Calculated properties

formula & case & theory & remark & result \\
\hline
bare Ru(0001) surface & reaction AlH3(NMe3) → AlH2(NMe3)* + H* (AlH3(NMe3) = trihydrido(trimethylamine)aluminium) at a full inhibitor layer of butanethiol (bound by BuSH → C4H9S* + ½ H2; 5.7 per nm²), less one molecule per cell,, lateral cell area: 1.57 nm² & optB88-vdW//r2SCAN+rVV10 & not checked against measurements; from a constrained structure, not a true saddle; other bonds change too; the top may be a constrained point on the way into the layer & saddle-point energy relative to the isolated reactants -0.31 eV; ΔE$_{TS}$, inhibited minus uninhibited surface, each at its best site 3.46 eV \\
bare Cu(111) surface & reaction Ru(EtCp)2 → C14H17Ru* + H* (by C-H scission; Ru(EtCp)2 = bis(ethylcyclopentadienyl)ruthenium) at a full inhibitor layer of butyl(dimethylamino)dimethylsilane (bound by SiMe2(nBu)(NMe2) → SiC8H20N* + ½ H2; 1.3 per nm²), less one molecule per cell,, lateral cell area: 1.48 nm² & optB88-vdW//r2SCAN+rVV10 & not checked against measurements; an unconfirmed saddle; the inhibitors move aside, over an unknown barrier & saddle-point energy relative to the isolated reactants 0.50 eV; E$_{a}$ from the adsorbed state 1.74 eV; ΔE$_{TS}$, inhibited minus uninhibited surface, each at its best site 0.33 eV \\